- the aqueous oxidation of the Si-H bond of SiH2(GeH3)-H (a cluster model of SiGe) by ClO⁻, 3 further explicit waters, etchant at 1 mol/L, multistep oxidation: ωB97M-V/C-PCM//B3LYP-D4 (remark: this method missed its lab check; the change with temperature is unreliable; only the oxidant's O transfer was searched, and its Cl transfer may be much faster) log10 of the Eyring rate per bond in s⁻¹ (80 °C, 1 mol/L of etchant) -1.5
- Si-N bond breaking by H2O (aqueous, Si3N4 cluster model SiF3-NHSi(OH)3), model with 3 extra explicit waters, reacting associatively in pure water: r²SCAN-D4/SMD//B3LYP-D4 (remark: this method missed its lab check; the change with temperature is unreliable; ωB97M-V's Si-N barriers are far below those from measured etch rates) log10 of the Eyring rate per bond in s⁻¹ (80 °C, in pure water) 9.2, log10 of the Eyring rate per bond in s⁻¹ (160 °C, in pure water) 8.4
- HF2⁻-induced cleavage of the Si-C bond of Si(OH)3-C2H5 in water (cluster model of an as-deposited or plasma-treated low-k film), explicit solvation by 3 further H2O, 1 mol dm⁻³ etchant, by an associative mechanism: DLPNO-CCSD(T)/CBS//B3LYP-D4 plus ωB97M-V/SMD solvation (remark: this method missed its lab check; the change with temperature is unreliable) log10 of the Eyring rate per bond in s⁻¹ (80 °C, 1 mol/L of etchant) -12.7
- aqueous scission of the silicon–oxygen bond in Si(OSiH3)3-OSiH3 (a molecular model for SiO2) by H3PO4 in the presence of H3O⁺, microsolvated by 3 additional H2O, c(preassociated etchant) = 1 mol/L, associative path: r²SCAN-D4/SMD//B3LYP-D4 (remark: this method missed its lab check; the change with temperature is unreliable) log10 of the Eyring rate per bond in s⁻¹ (80 °C, 1 mol/L of preassociated etchant) -2.0, log10 of the Eyring rate per bond in s⁻¹ (160 °C, 1 mol/L of preassociated etchant) -1.4
- Ge–Si bond cleavage in GeH(SiH3)(OH)-SiH3 (a cluster model of SiGe) by NH2O⁻ in aqueous solution, with 3 extra water molecules treated explicitly, 1 mol L⁻¹ etchant, direct pathway involving no adduct: r²SCAN-D4/SMD//B3LYP-D4 (remark: this method missed its lab check; the change with temperature is unreliable; ωB97M-V's barriers for Ge and SiGe are far above those from measured etch rates) log10 of the Eyring rate per bond in s⁻¹ (80 °C, 1 mol/L of etchant) -1.8
- W–O bond cleavage in WO2(OH)-OWO2OH (a cluster model of WO3) by OH⁻ in aqueous solution, hydrolysis, 1 extra explicit water, 1 M etchant: ωB97M-V/C-PCM//B3LYP-D4 (remark: this method missed its lab check; the change with temperature is unreliable; the metal has fewer neighbors than in many solids, so may react far more easily than its film; the metal may hold too few waters; with so few waters the barrier may be far off; ωB97M-V's barriers on metals are below measured ones; forms with a further bridge, which can be much lower, were left out) log10 of the Eyring rate per bond in s⁻¹ (80 °C, 1 mol/L of etchant) 7.5
- cleavage of the Ga–N bond by HBr in water for the GaCl2(H2O)-NH2 cluster model of GaN, route starting with metal binding of the new group, in 1 M pre-associated etchant with 3 extra explicit solvent waters: ωB97M-V/SMD//B3LYP-D4 (remark: this method missed its lab check; the metal has fewer neighbors than in many solids, so may react far more easily than its film; the metal may hold too few waters; ωB97M-V's barriers on metals are below measured ones) log10 of the Eyring rate per bond in s⁻¹ (25 °C, 1 mol/L of preassociated etchant) 4.4
- SiH2(OH)-SiH3 + CH3CO3H + HF in water, oxidation at the Si-Si bond (cluster model of silicon), 3 more explicit waters, c(etchant) = 1 mol/L, etchant preassembled, oxidation in multiple steps: ωB97M-V/C-PCM//B3LYP-D4 (remark: this method missed its lab check; the change with temperature is unreliable) log10 of the Eyring rate per bond in s⁻¹ (80 °C, 1 mol/L of preassociated etchant) -2.1